formula  symmetry  functional  remark  result
Y6AuSe5  C2/m  r2SCAN meta-GGA  -  elastic modulus c44 59.9 GPa; elastic modulus c55 59.0 GPa; elastic modulus c66 44.1 GPa; elastic modulus c15 -19.9 GPa; elastic modulus c25 20.2 GPa; elastic modulus c35 -0.9 GPa
tetragonal intermetallic PdPt12Sn3  P4/mmm, no. 123  r2SCAN meta-GGA  -  Pd 4d projected DOS at the Fermi level (states/eV per Pd atom) 1.57; Pt 5d projected DOS at the Fermi level (states/eV per Pt atom) 0.91; Sn 5s projected DOS at the Fermi level (states/eV per Sn atom) 0.15; Sn 5p projected DOS at the Fermi level (states/eV per Sn atom) 0.19
tetragonal intermetallic Ni2IrSn  P4/mmm, no. 123  r2SCAN meta-GGA  -  elastic modulus c11 320 GPa; elastic modulus c12 188 GPa; elastic modulus c13 147 GPa; elastic modulus c33 293 GPa; elastic modulus c44 117 GPa; elastic modulus c66 117 GPa
orthorhombic strontium bromide SrBr2  Pnma, no. 62  r²SCAN+rVV10  -  K_0 23 GPa
triclinic K3TiO3(NH2)  P-1, no. 2  HSE06 hybrid DFT  -  computed energy band gap 5.30 eV
monoclinic BaAu(SeO3)2  C2/c, no. 15  r2SCAN meta-GGA  -  closest Se–O contact distance 1.67 Å; closest Au–O contact distance 2.13 Å; closest Ba–O contact distance 2.75 Å
orthorhombic AlNS2Cl4  Pnma, no. 62  r²SCAN + spin-orbit coupling  -  magnitude of the valence-band spin splitting 0.00 meV; α (VB spin splitting) 0.00 eV Å; conduction-electron spin splitting 0.00 meV; conduction band spin splitting parameter α_c 0.00 eV Å
monoclinic intermetallic Ti3Bi  P21/m, no. 11  r2SCAN meta-GGA  -  average partial charge on titanium by Bader partitioning 0.48 e; average partial charge on bismuth by Bader partitioning -1.45 e
orthorhombic RbC2N2I3  Pmmn, no. 59  r²SCAN+rVV10 shifted to the HSE06 gap  -  n (E ∥ a, λ = 589 nm) 1.70; refractive index at 589 nm for light polarized along b 2.44; refractive index at 589 nm for light polarized along c 1.85
BaAu3In4  P4/mmm  r2SCAN meta-GGA  -  hyperbolic bandwidth 0.00 eV; interband ε_2 averaged over 800–2500 nm 36
orthorhombic BaLaAuTe2S  Cmcm, no. 63  r²SCAN+rVV10 shifted to the HSE06 gap  -  n (E ∥ a, λ = 589 nm) 3.35; refractive index at 589 nm for light polarized along b 3.50; refractive index at 589 nm for light polarized along c 3.22
monoclinic intermetallic Zr2NiGa2  C2/m, no. 12  r2SCAN meta-GGA  -  closest Ni–Ga contact distance 2.35 Å; closest Zr–Ga contact distance 2.77 Å
cubic intermetallic LiPt7  Fm-3m, no. 225  r2SCAN meta-GGA  metallic, and in good metals electrons carry most of the heat  B/G 2.91; P-wave velocity V_P 4.28 km/s; shear sound velocity 2.08 km/s; Debye-averaged speed of sound 2.34 km/s; θ_D 283 K; minimal lattice thermal conductivity (k_min) 0.78 W/(m·K)
orthorhombic intermetallic Sc4MnAl3  Pmmm, no. 47  r2SCAN meta-GGA  -  ρλ along the worst axis 54.7 ×10⁻¹⁶ Ω m²
AuInGa  F-43m  r2SCAN meta-GGA  -  lightness (L*) 87; redness (a*) -3; CIE b* -8; CIELAB chroma C* 9
hexagonal scandium hafnium nitride ScHfN2  P63/mmc, no. 194  r2SCAN meta-GGA  -  Drude plasma frequency 4.85 eV; r.m.s. Fermi speed 6.24 ×10⁵ m/s; figure of merit ρ_0λ 13.4 ×10⁻¹⁶ Ω m²; smallest intraband plasma frequency 4.19 eV; ω_p,max 5.97 eV; best-axis ρλ 9.22 ×10⁻¹⁶ Ω m²
orthorhombic intermetallic Mg5In6Sn  Immm, no. 71  r2SCAN meta-GGA  -  volume per atom 23.4 A^3/atom
K5FeO4  Pbca  r²SCAN+U  -  n(K 3p) per atom summed over filled states 5.9; normalized first moment of the occupied K 3p projected density of states about the VBM -13.35 eV; n(Fe 3d) per atom summed over filled states 5.8; normalized first moment of the occupied Fe 3d projected density of states about the VBM -4.56 eV; n(O 2p) per atom summed over filled states 5.3; normalized first moment of the occupied O 2p projected density of states about the VBM -1.38 eV
tetragonal intermetallic Ba2SrCaAg  P4/mmm, no. 123  r2SCAN meta-GGA  -  main component V_zz of the EFG tensor at Ba -6.36 ×10²¹ V/m²; EFG asymmetry (Ba) 0.21; magnitude of C_Q(Ba) 36.3 MHz; highest NQR transition frequency for Ba 18.3 MHz; main component V_zz of the EFG tensor at Sr -0.28 ×10²¹ V/m²; EFG asymmetry (Sr) 0.00
tetragonal sodium americium fluoride Na3AmF8  I4/mmm, no. 139  r2SCAN meta-GGA  -  Am atomic magnetic moment μ(Am) 3.79 μ_B
monoclinic vanadium selenide VSe3  P21/m, no. 11  HSE06 hybrid DFT  -  computed minimum vertical gap between the valence and conduction bands 0.11 eV
orthorhombic hafnium nickel nitride Hf2NiN  Cmcm, no. 63  r2SCAN meta-GGA  -  main component V_zz of the EFG tensor at Ni -8.49 ×10²¹ V/m²; EFG asymmetry (Ni) 0.67; magnitude of C_Q(Ni) 33.2 MHz; highest NQR transition frequency for Ni 17.8 MHz; main component V_zz of the EFG tensor at N -2.55 ×10²¹ V/m²; EFG asymmetry (N) 0.12
hexagonal intermetallic YNi2Pt3  P6/mmm, no. 191  r2SCAN meta-GGA  -  imaginary part of the interband dielectric function at 3 eV 14; imaginary part of the interband dielectric function at 5 eV 4.8
Fr4PtS  P4/mmm  HSE06 hybrid DFT  -  computed energy band gap 1.55 eV